First-principles data

- ordered Ta$_{0.25}$Nb$_{0.75}$P in No. 8: PET-OMAD-S (machine-learned potential) cell volume per atom 14.9 Å³/atom
- Gd$_{2}$O$_{5}$Zr in No. 63, (001) surface plane, 10.9 Å thick film: PBEsol surface energy 1.24 J m-2
- Th2NSbO in I-4m2, (100) surface, 10.0 Å film: SCAN+rVV10 (remark: doubtful: it includes the strain energy of another functional's geometry) surface energy 1.65 J m-2
- CrMoN$_{5}$W$_{3}$ in No. 156, Zr substituting for W (site 2 of 3), substitution level 1/12: HSE06 (remark: doubtful: the cells may differ in a second way, such as a distortion that only some of them made, so their differences needn't come from the stated change) average DOS within approximately ±0.4 eV of the Fermi level 0.409 states/eV per atom
- ScSiTe$_{3}$ in No. 162, two-dimensional crystal, number of layers: 1: r2SCAN+D3(BJ) cleavage energy 0.28 J m-2
- BaCuZn$_{2}$ in No. 166, (11-20) surface plane, 8.5 Å thick film: r2SCAN+SOC (remark: doubtful: it includes the strain energy of another functional's geometry) surface energy 0.76 J m-2
- HfTaMn2 in P4/mmm: MACE-MPA-0 (machine-learned potential) lowest ω$_{opt}$(Γ) (< 0 if imaginary) 89.38 cm^-1
- Pt$_{2}$RhRu$_{3}$ in No. 156: PET-MAD-S 1.6 (machine-learned potential) lowest ω$_{opt}$(Γ) (< 0 if imaginary) 42.67 cm^-1
- Bi$_{3}$InS$_{6}$ in No. 8, Si substituting for Bi (site 3 of 3), substitution level 1/9: r2SCAN+rVV10 (remark: doubtful) net μ$_{spin}$ per cell 0.260 Bohr magnetons, maximum site-projected spin moment 0.041 Bohr magnetons
- Te$_{2}$Zr in No. 12, (001) surface plane, 14.5 Å thick film: HISS electron work function 4.59 eV
- Pb$_{2}$SSeSn$_{8}$Te$_{8}$ in No. 65: r2SCAN calculated density 6.560 g cm⁻³, mean distance to the closest neighbouring atom 3.109 Å, unit cell dimension a 6.298 Å, unit-cell edge length b 31.86 Å, unit cell dimension c 6.297 Å, mean interatomic distance between selenium and its 6 nearest neighbouring atoms 3.128 Å
- Al$_{2}$SSe$_{2}$ in No. 44, (010) surface plane, 11.3 Å thick film: rMS-RPBEl E$_{vac}$ − E$_{VBM}$ 6.36 eV
- ordered Sn$_{0.25}$Ge$_{0.75}$ in No. 148: HSE06 average DOS within approximately ±0.2 eV of the Fermi level 0.160 states/eV per atom
- Ba$_{2}$Bi$_{2}$Sn in No. 9: HSE06 computed maximum gap around the Fermi energy 0.302 eV, computed E$_{LUMO}$ − E$_{HOMO}$ 0.302 eV
- Pb2OF2 in P42/nmc, (100) surface, 12.3 Å film: LDA E$_{vac}$ − E$_{VBM}$ 6.78 eV
- beta-O$_{2}$Pb, Cl substituting for O, substitution level 1/16: PBEsol substitution energy 0.60 eV